Compound  Space group  System  Theory  Ionization potential (IP) [eV]
(110)-oriented CaWON₂ surface  Pmc2₁, #26  terminated by O over N, from the bulk band edges  DFT-r2SCAN  5.90
calcium orthotellurate (Ca₃TeO₆)  P2₁/c, #14  (101̄) face, terminated by O over O, O and Ca, from the bulk band edges  DFT-HSE06  7.43
(001)-oriented Sr₃Ti₂O₅F₄ surface  I4/mmm, #139  terminated by F over Sr, from the bulk band edges  DFT-r2SCAN  5.69
(001)-oriented La₂N₂Se surface  C2/c, #15  terminated by a half-occupied layer of Se over La, from the bulk band edges  DFT-HSE06  2.66
Ba4Ti3O10  Fmm2  (110) surface, ending in half a plane of O over half a plane of O, BaO, Ti, half a plane of O and BaO, from the bulk band edges  DFT-HSE06  6.34
(010)-oriented BaRuO₄ surface  P2₁/c, #14  terminated by a half-occupied layer of O over O, BaRuO, O, O, BaRuO, O, 2 O and O, from the bulk band edges  DFT-r2SCAN  5.21
(100)-oriented LaSiAs₃ surface  Pna2₁, #33  terminated by 2 As over Si, from the bulk band edges  DFT-HSE06  4.64
(100)-oriented Ruddlesden–Popper Ca₃Mn₂O₇ surface  Cmc2₁, #36  terminated by O over Ca, from the bulk band edges  DFT-HSE06  5.07
(111)-oriented pyrite-type platinum diphosphide surface  Pa3̄, #205  terminated by 3 P over P, from the bulk band edges  DFT-HSE06  5.86
(101̄0)-oriented Ba₃Hf₂TiO₉ surface  P3̄m1, #164  terminated by a half-occupied layer of O over BaHfO, 2 O and BaHfO, from the bulk band edges  DFT-r2SCAN  6.45
(210)-oriented ordered Mg₀.₂₅Cd₀.₇₅Te surface  P4̄3m, #215  terminated by a half-occupied layer of Cd over a half-occupied layer of Te, Mg (out of MgCd) and 2 Te, from the bulk band edges  DFT-HSE06  5.65
(010)-oriented La₂MgO₄ surface  Cmce, #64  terminated by O over La, from the bulk band edges  DFT-r2SCAN  4.51
(210)-oriented pyrite-type zinc diselenide surface  -  terminated by a half-occupied layer of Zn over Se, from the bulk band edges  DFT-r2SCAN  5.34
θ-Al2O3  C2/m  (100) surface, ending in O over AlO, from the bulk band edges  DFT-HSE06  7.83
(101̄0)-oriented Y₆FeSi₂S₁₄ surface  P3, #143  terminated by a half-occupied layer of Fe over S, S, Y and S, from the bulk band edges  DFT-r2SCAN  4.72
(001)-oriented ordered Sr₀.₇₅Ca₀.₂₅CuO₂ surface  Pmmm, #47  terminated by SrO over CuO and CaO, from the bulk band edges  DFT-r2SCAN  2.64
MgHgS2  P3m1  (10-10) surface, ending in half a plane of MgS over HgS, from the bulk band edges  DFT-r2SCAN  5.91
(110)-oriented ordered Mg₀.₅Hg₀.₂₅Zn₀.₂₅Se surface  I4̄2m, #121  terminated by HgZnSe₂ over Se, from the bulk band edges  r2SCAN+rVV10  6.39
CuNiF4  P21/c  (001) surface, ending in F over F and CuNi, from the bulk band edges  DFT-HSE06  8.87
(110)-oriented ordered CuInSe₀.₅S₁.₅ surface  C2, #5  terminated by Cu over S, from the bulk band edges  DFT-HSE06  5.93
(001)-oriented Ca₃Al₂TiO₈ surface  P2₁, #4  terminated by Ca₂O₂ over 2 O, from the bulk band edges  DFT-r2SCAN  4.74
(010)-oriented NH₄Sn(SO₄)F surface  P2₁/c, #14  terminated by SnO over SO, from the bulk band edges  DFT-HSE06  7.03
(001)-oriented AgCoPO₄ surface  P1̄, #2  terminated by O over P, from the bulk band edges  r2SCAN+U  6.49
(110)-oriented CuBSeS surface  I2₁2₁2₁, #24  terminated by Se over CuB, from the bulk band edges  DFT-r2SCAN  5.12